Calculated properties

We ran a hydrogen-like model (on r2SCAN's band mass) on interstitial Cu in In2Si2O7 (C2/m) (remark: a hydrogen-like estimate) and found that its E_C − E_D is 0.07 eV.
We ran r2SCAN, against HSE06's band edges on interstitial Br in ordered Ga₀.₅Al₀.₅As₀.₅P₀.₅ (R3m) and found that its E_C − E_D is 0.90 eV, its acceptor ionization energy ΔE_A from the valence band edge is 1.85 eV and its depth of the deepest CTL from the closest band edge is 0.90 eV.